Q: What does r2SCAN meta-GGA give for Al2H3F3 [P1, no. 1]?
A: The computed smallest direct gap is 5.36 eV.

Task: estimate the HSE06 hybrid DFT result for Ca2(O2)Cl2 [C2/m].
Answer: computed smallest direct gap 5.83 eV

Task: estimate the r2SCAN meta-GGA result for Ac2IF5 [P-3m1].
Answer: computed smallest direct gap 4.77 eV

Task: estimate the HSE06 hybrid DFT result for Re3Se4Cl [P-1].
Answer: computed smallest direct gap 1.91 eV

Q: What does r2SCAN meta-GGA give for La2O2Se [P-3m1, no. 164]?
A: The computed smallest direct gap is 2.90 eV.

Task: estimate the HSE06 hybrid DFT result for Tl2BeSiO4 [R3].
Answer: computed smallest direct gap 4.13 eV

Q: What does HSE06 hybrid DFT give for ErPS [Pnma, no. 62] (remark: 4f levels left out)?
A: The computed smallest direct gap is 0.66 eV.

Task: estimate the r2SCAN meta-GGA result for TlCuIn2Se4 [R3m, no. 160].
Answer: computed smallest direct gap 0.55 eV

Q: What does HSE06 hybrid DFT give for NaTmF4 [I41/amd, no. 141] (remark: 4f levels left out)?
A: The computed smallest direct gap is 9.42 eV.

Task: estimate the HSE06 hybrid DFT result for Na2TiTeO6 [P-31c, no. 163].
Answer: computed smallest direct gap 4.21 eV

As measured, BiOCl (P4/nmm) has a smallest direct gap of 3.5 eV (298 K, optical absorption).
Q: What does HSE06 hybrid DFT give for matlockite-type BiOCl?
A: The computed smallest direct gap is 4.12 eV.

Task: estimate the HSE06+D3 result for ZrS2Cl2 [P-1, no. 2].
Answer: computed smallest direct gap 2.42 eV, mass density 3.31 g/cc and energy relative to competing phases -2 meV atom⁻¹

Q: What does r2SCAN+rVV10 give for beta-SrNH?
A: The computed smallest direct gap is 2.24 eV.

Q: What does HSE06 hybrid DFT give for LaBi(PO4)2 [I-4m2, no. 119]?
A: The computed smallest direct gap is 6.10 eV.

Task: estimate the HSE06 hybrid DFT result for SrAl2S4 [I-4, no. 82].
Answer: computed smallest direct gap 5.02 eV

Task: estimate the r2SCAN+rVV10 result for KBaI3 [R-3, no. 148].
Answer: computed smallest direct gap 4.60 eV

Q: What does HSE06 hybrid DFT give for cubic double perovskite BaBiO3?
A: The computed smallest direct gap is 1.72 eV.

Q: What does r2SCAN+rVV10 give for ThSnTe3 [Pnma, no. 62]?
A: The computed smallest direct gap is 1.38 eV.

Q: What does HSE06 hybrid DFT give for BeInGaTe4 [I-4, no. 82]?
A: The computed smallest direct gap is 1.77 eV.

Q: What does HSE06 hybrid DFT give for Ba3S4I2 [C2/c, no. 15]?
A: The computed smallest direct gap is 3.33 eV.

Task: estimate the HSE06 hybrid DFT result for LuOF [F-43m, no. 216].
Answer: computed smallest direct gap 7.38 eV and mass density 9.37 g/cc

Task: estimate the r2SCANh result for Sr3H2(BH4)2F2 [P-1, no. 2].
Answer: computed smallest direct gap 4.27 eV and mass density 2.97 g/cc

Q: What does HSE06 hybrid DFT give for cubic antiperovskite Li3OCl?
A: The computed smallest direct gap is 6.42 eV.

Task: estimate the HSE06 hybrid DFT result for Ca3Cu2P2S [R-3m].
Answer: computed smallest direct gap 1.84 eV